Calculated properties

| crystal | symmetry | functional | result |
|---|---|---|---|
| ZnLi2Si2O6 | #3 | DFT-r2SCAN | reciprocal of the direction-averaged inverse hole effective mass 2.337 m0 |
| Pb2MoWO8 | I-4 | DFT-PBEsol | reciprocal of the direction-averaged inverse hole effective mass 1.366 m0; VRH shear modulus G 26.02 GPa; polycrystalline Young's modulus (Hill) 69.93 GPa; maximum zone-centre phonon frequency ω_max of the modelled cell 896.4 cm-1; enthalpy of mixing ΔH_mix from the I41/a end members PbMoO4 and PbWO4 0.192 meV/atom; isotropic Poisson ratio (VRH) 0.344 |